First-principles data

Compound; Symmetry; Case; observed; Functional; Remark; Result
Ti3Pd2CuO; Fd-3m, no. 227; -; -; r²SCAN; -; theoretical band gap Eg 0.00 eV
Al6Sb4Te3(11-23) surface; R3, no. 146; -; -; r2SCAN+rVV10; perhaps lowered by a distortion; surface energy γ 0.73 J/m2
Ge3Te2Se; Pnma; (100) surface; -; r2SCAN+rVV10; -; ionisation energy 4.46 eV
Li2Ba3Te2F4; I4/mmm; (103) surface; -; r²SCAN; -; surface energy γ 0.50 J/m2
Sr2VWO6; P4/mmm, no. 123; -; -; r²SCAN; -; "difference in reflectivity between polarization directions at a wavelength of 633 nm 25 points; ⟨ε2^inter⟩ (λ = 800–2500 nm) 14.4; average C_abs/V of a small sphere in water (λ = 700–1350 nm) 28.4 μm² per μm³; average C_abs/V of a small sphere in water (λ = 400–700 nm) 14.2 μm² per μm³"
K3V5O14; P-1, no. 2; temperature: 300; -; r2SCAN+rVV10; -; "largest principal value of the r2SCAN BTE lattice thermal conductivity tensor at room temperature 0.86 W/mK; Tr(κL)/3 of the isotopically pure material at room temperature (BTE, r2SCAN functional) 0.75 W/mK; four-phonon scattering rate of heat-carrying phonons normalized to their total rate at room temperature (Boltzmann equation, r2SCAN functional) 7.5 %; r2SCAN BTE mean free path Λ50 at 50% thermal conductivity accumulation at room temperature 18.5 nm; κL along a at room temperature (BTE, r2SCAN) 0.63 W/mK; b-axis lattice thermal conductivity at room temperature from the Boltzmann transport equation with r2SCAN 0.82 W/mK"
Be2C; Fm-3m; temperature: 300; thermal conductivity 21 W/(m K) (cubic, 293 K); Boltzmann equation in r2SCAN+rVV10; -; "average κ_lat (r2SCAN+vdW, 300 K) 113.0 W/mK; minimum over directions of the lattice thermal conductivity κl at room temperature from r2SCAN Boltzmann transport 112.60 W/mK; r2SCAN Boltzmann-transport lattice thermal conductivity anisotropy (highest/lowest direction) at room temperature 1.00; mean phonon Γ/ω at room temperature (r2SCAN BTE) 0.44 %; fractional contribution of intermode tunnelling to κph at room temperature from the phonon Boltzmann equation in r2SCAN 0.63 %"
C40 NbGe2; -; -; -; r2SCAN, with independent particles; -; "extinction coefficient κ of the film at a wavelength of 365 nm 3.06; Re(ñ) of the film at 365 nm 3.34"
cubic double perovskite Ba2MgWO6; -; gap: HSE06, wavelength: 193, period: 100, width: 30, height: 150; -; r2SCAN with the gap of HSE06, with independent particles; -; "Re(ñ) of the film at 193 nm 1.83; extinction coefficient κ of the film at a wavelength of 193 nm 1.38"
W3Mo; Fm-3m; -; -; r²SCAN; -; formation energy 0.00 eV/atom
KSrTiTaO6; P4mm, no. 99; -; -; r2SCAN+rVV10; -; formation energy -3.25 eV/atom
Au3InO6; C2/m, no. 12; temperature: 300; -; Boltzmann equation in r2SCAN; -; "Tr(κL)/3 at room temperature from DFT (r2SCAN) and the Boltzmann transport equation 5.08 W/mK; minimum over directions of the lattice thermal conductivity κl at room temperature from r2SCAN Boltzmann transport 1.98 W/mK; r2SCAN Boltzmann-transport lattice thermal conductivity anisotropy (highest/lowest direction) at room temperature 3.51; mean phonon Γ/ω at room temperature (r2SCAN BTE) 2.87 %; fractional contribution of intermode tunnelling to κph at room temperature from the phonon Boltzmann equation in r2SCAN 6.19 %"